Calculated properties

With HSE06, we obtain for Cu$_{2}$InSe$_{3}$ [Cc, monoclinic] a calculated band gap with SOC of 0.00 eV.

With HSE06, we obtain for Li4Tb3ErTe8 [R-3m] (remark: 4f levels left out) a calculated band gap with SOC of 1.22 eV.

Calculations on Ti$_{3}$TaAl$_{2}$N$_{2}$ [P3m1, trigonal] with r2SCAN yield a calculated band gap with SOC of 0.00 eV.

With r2SCAN, we obtain for Y$_{2}$Au$_{6}$Si$_{3}$ [P$\bar{6}$2m, hexagonal] a calculated band gap with SOC of 0.00 eV.